amorphous In-Ga-Zn oxide (In:Ga:Zn = 1:2:1), O atom (bonded to 2 Ga and 2 Zn; 3.07 Å from the defect) at an O vacancy holding two H (charge +2; as one H on metal and a hydroxyl; the missing O was bonded to 2 Ga and 1 Zn; nearest metals Ga at 1.6 Å, Zn at 2.7 Å, Ga at 2.8 Å, Ga at 2.8 Å and Ga at 3.1 Å) by r2SCAN (remark: such values missed their lab check; a learned potential made the glass) => ¹⁷O C_Q 4.11 MHz, electric-field-gradient (EFG) asymmetry η 0.62